Simulation summary

According to transition-state theory on rev-vdW-DF2//r2SCAN+rVV10, NH3 adsorbed on a full inhibitor layer of bis(dimethylamino)dimethylsilane (bound by SiMe2(NMe2)2 + H* → SiC4H12N* + C2H7N; 2.1 per nm²) on a-SiO2 with a surface OH coverage of 4.1 per nm² (1.45 nm² surface unit cell, gas-phase pressure of 10 Pa) (remark: r2SCAN+rVV10 missed its lab check on layers' densities and losses; one patch of a glass that a learned potential made; the slab has a lower form) has a log10 of the equilibrium fractional coverage of the molecular (non-dissociated) precursor state at 250 °C, ignoring its reactions of -8.7.
According to transition-state theory on rev-vdW-DF2//r2SCAN+rVV10, tris(tert-butoxy)(hydroxy)silane adsorbed on bare Mo(110) (1.12 nm² cell, gas at 10 Pa) (remark: this method missed its lab check on desorption; crowded by its periodic images; the adsorbed molecule has a nearly broken bond) has a log10 of the equilibrium fractional coverage of the molecular (non-dissociated) precursor state at 250 °C, ignoring its reactions of -0.7.